Simulation summary

r2SCAN predicts that tetragonal SnGeS<sub>4</sub> (#82) has a total magnetic moment per atom of 0.00 μ_B/atom.

r²SCAN+rVV10 predicts that anti-CdCl2-type cesium monoxide has a total magnetic moment per atom of 0.00 μ_B/atom.

r2SCAN gives tetragonal Mn<sub>2</sub>Ru<sub>3</sub>Al<sub>6</sub> (#139) a total magnetic moment per atom of 0.00 μ_B/atom.

r²SCAN+rVV10 gives Sr6Bi3O2 (I4/mmm) a total magnetic moment per atom of 0.00 μ_B/atom.

r²SCANh predicts that rhombohedral Ca<sub>12</sub>Bi<sub>7</sub>ScGe<sub>12</sub>O<sub>48</sub> (#148) has a total magnetic moment per atom of 0.00 μ_B/atom.

r2SCAN gives O-phase Ti<sub>2</sub>NbAl a total magnetic moment per atom of 0.00 μ_B/atom.

r2SCAN gives TiVMoTe4 (Cm) a total magnetic moment per atom of 0.00 μ_B/atom.

HSE06+D3 gives rhombohedral HgZn<sub>4</sub>Se<sub>5</sub> (#160) a total magnetic moment per atom of 0.00 μ_B/atom.

PBEsol predicts that tetragonal Ta<sub>4</sub>N<sub>5</sub> (#87) has a total magnetic moment per atom of 0.00 μ_B/atom.

r²SCAN+rVV10 gives tetragonal NaIn<sub>5</sub>Te<sub>8</sub> (#111) a total magnetic moment per atom of 0.00 μ_B/atom.

r2SCAN gives Au4Hg9 (I-43m) a total magnetic moment per atom of 0.00 μ_B/atom.

r²SCAN+U gives monoclinic Ba<sub>16</sub>Mn<sub>7</sub>GeO<sub>32</sub> (#12) (remark: the magnetic order is undecided) a total magnetic moment per atom of 0.05 μ_B/atom.

r2SCAN gives B2 ScAl (Pm-3m) a total magnetic moment per atom of 0.00 μ_B/atom.

r2SCAN gives monoclinic Sr<sub>15</sub>CaNb<sub>8</sub>O<sub>24</sub>N<sub>8</sub> (#8) a total magnetic moment per atom of 0.00 μ_B/atom.

r2SCAN predicts that AgSb2 (C2/c) has a total magnetic moment per atom of 0.00 μ_B/atom.

r2SCAN gives orthorhombic RbAg<sub>3</sub>Cd<sub>2</sub> (#63) a total magnetic moment per atom of 0.00 μ_B/atom.